Calculations on monoclinic Tl2BiSbS4 [C2/m] (+3% shear strain between [100] and [010]) with PBEsol yield an average nearest-neighbour interatomic distance of 2.836 Å, a min. S–1NN distance of 2.753 Å and a longest S–X distance (X = first-shell neighbor) of 3.188 Å.

With PBEsol, we obtain for rhombohedral Mn2SeTe [R-3m] (+2.4% shear strain between [11-20] and [1-100]) an average nearest-neighbour interatomic distance of 2.666 Å, a min. Se–1NN distance of 2.614 Å and a longest Se–X distance (X = first-shell neighbor) of 2.650 Å.

Calculations on tetragonal ZrNb5CN5 [P4mm] (+1.6% uniaxial strain along [001], other dimensions held) with PBEsol yield an average nearest-neighbour interatomic distance of 2.190 Å, a min. C–1NN distance of 2.140 Å and a longest C–X distance (X = first-shell neighbor) of 2.210 Å.

Calculations on orthorhombic lead zirconium tin oxide (Pb2ZrSnO6) [Pmm2] (+3.6% biaxial strain in the (010) plane, other dimensions held) with PBEsol yield an average nearest-neighbour interatomic distance of 2.141 Å, a min. Zr–1NN distance of 1.968 Å and a longest Zr–X distance (X = first-shell neighbor) of 2.376 Å.

Calculations on cubic cesium auride [Pm-3m] (on the lattice of RbAu) with PBEsol yield an average nearest-neighbour interatomic distance of 3.497 Å and an average Cs-site bond length (8 nearest neighbors) of 3.497 Å.

With PBEsol, we obtain for triclinic Li4TeO5 [P-1] (-4.5% biaxial strain in the (010) plane, other dimensions held) an average nearest-neighbour interatomic distance of 1.924 Å, a min. Li–1NN distance of 1.925 Å and a longest Li–X distance (X = first-shell neighbor) of 2.449 Å.

With PBE, we obtain for monoclinic Au-Cu-Sn-Bi compound AuCuSnBi [P2/m] (+1.6% uniaxial strain along [010], other dimensions held) an average nearest-neighbour interatomic distance of 2.764 Å, a min. Au–1NN distance of 2.676 Å and a longest Au–X distance (X = first-shell neighbor) of 2.983 Å.

With PBE, we obtain for Hg2ZnS3 [P3m1] (on the lattice of Cd2ZnS3) an average nearest-neighbour interatomic distance of 2.452 Å and an average Hg-site bond length (4 nearest neighbors) of 2.551 Å.